[ωB97X-D3(BJ)] gaseous norbornadiene, name: bicyclo[2.2.1]hepta-2,5-diene: shortest carbon–carbon bond length = 1.336 angstrom, C-C bond length (max.) = 1.553 angstrom, C-H bond length (min.) = 1.092 angstrom, length of the longest C–H bond = 1.101 angstrom
[ωB97X-D3(BJ)] gaseous dmp, name: 3-dimethylaminopropyl radical: shortest carbon–carbon bond length = 1.490 angstrom, C-C bond length (max.) = 1.531 angstrom, C-H bond length (min.) = 1.093 angstrom, length of the longest C–H bond = 1.114 angstrom, C-N bond length (min.) = 1.452 angstrom, length of the longest C–N bond = 1.458 angstrom
[ωB97X-D3(BJ)] gaseous norbornadiene⁺, doublet, cation of: bicyclo[2.2.1]hepta-2,5-diene: shortest carbon–carbon bond length = 1.379 angstrom, C-C bond length (max.) = 1.546 angstrom, C-H bond length (min.) = 1.093 angstrom, length of the longest C–H bond = 1.100 angstrom